Calculations on HgZn4Se4Te (#44) (+1.2% biaxial strain in the (001) plane) with PBEsol+D3 yield a hole effective mass (harmonic mean over directions) of 0.167 m₀, a strain energy per atom of 1.231 meV atom⁻¹ and a mean in-plane stress (negative in compression) of 0.667 GPa. With MACE-MPA-0 (machine-learned potential), we obtain for Cd4SeTe3 (#156) an atomic volume of 35.2 Å^3/atom. Calculations on TiTa (Cmmm) with DFT-PBE (remark: doubtful: it includes the strain energy of another functional's geometry) yield a ΔH_f of 0.07 eV/atom. Calculations on NiAu (#123) (spins alternating (110) planes) with r²SCAN+rVV10 yield a maximum site-projected spin moment of 0.550 μB. Calculations on MoRu5 (#8) with PET-OMat-S (machine-learned potential) yield a ΔH_f of -0.01 eV/atom. With DFT-PBEsol, we obtain for RhCo (#6) an electronic density of states near the Fermi level (within about 0.2 eV) of 1.416 states/eV per atom, a spin polarisation near the Fermi level of -12.36 % and a maximum site-projected spin moment of 1.707 μB. Calculations on FeCoPtNi (#47) (+0.8% biaxial strain in the (001) plane) with EAM (force field) yield a strain energy per atom of 0.533 meV atom⁻¹ and a mean in-plane stress (negative in compression) of 0.875 GPa. Calculations on Hf3TaSi8 (C222) with PET-OMat-S (machine-learned potential) yield a bulk modulus K of 146 GPa. Calculations on Ge4SSe2Te (Pm) with rev-vdW-DF2 yield a hole effective mass (harmonic mean over directions) of 0.947 m₀. With rev-vdW-DF2, we obtain for Pb4C3Ge (Amm2) an atomic volume of 23.3 Å^3/atom. Calculations on Cu2InGaO4 (#12) (-2% uniaxial strain along [001]) with DFT-PBEsol yield a calculated minimum direct band gap of 0.677 eV. Calculations on a sheet of HfTe2I2 with r²SCAN+SOC (remark: doubtful: it includes the strain energy of another functional's geometry) yield a ΔH_f of -0.84 eV/atom. Calculations on HgZn3S3Se (#156) with MACE-MPA-0 (machine-learned potential) yield an atomic volume of 22.7 Å^3/atom. Calculations on PtNiSi2 (#26) (-1.5% uniaxial strain along [001]) with DFT-PBE yield an a of 3.499 Å, a lattice constant b of 5.877 Å, a lattice constant c of 5.327 Å, a theoretical density of 9.399 g cm⁻³, an average nearest-neighbor distance of 2.337 Å and a min. Ni–1NN distance of 2.318 Å. With rev-vdW-DF2, we obtain for AsGaSe2Te (#8) (on the lattice of SbGaSe2Te) an average nearest-neighbor distance of 2.665 Å and a mean bond length between the As site and its 6 nearest neighbours of 2.866 Å. Calculations on RbLiTa2O6 (Amm2) with HSE06@PBE yield a calculated bandgap of 4.28 eV.